Calculated properties

CaK3O6Pu2 in C2/m, monoclinic / r2SCAN+U / heat of formation -2.78 eV/atom
RuCu4Zn5 in Pmmm / r²SCAN / heat of formation -0.08 eV/atom
CrK2NiSe4 in Fddd, orthorhombic / r2SCAN+rVV10 / heat of formation -0.85 eV/atom
AuCu3-type In3Y in Pm-3m, cubic / r²SCAN / heat of formation -0.53 eV/atom
Rb4Tb3BiS8 in R-3m / r2SCAN+rVV10 / heat of formation -1.87 eV/atom
Br6I2MgTl6 in Fm-3m, cubic / r2SCAN+rVV10 / heat of formation -0.97 eV/atom
AlB4Mg in Pbam, orthorhombic / r²SCAN / heat of formation -0.14 eV/atom
Br8KLi2Pa in C2/m, monoclinic / r2SCAN+rVV10 / heat of formation -1.64 eV/atom
CN2Yb in Pnma, orthorhombic / r²SCAN / heat of formation -0.96 eV/atom
Ba2F11Ga2K in I4/mmm, tetragonal / r²SCAN / heat of formation -3.46 eV/atom
MnNi2Ge3 in Cmmm / r²SCAN / heat of formation -0.13 eV/atom
Bi6O18Ti3W in P1, triclinic / r²SCAN / heat of formation -2.15 eV/atom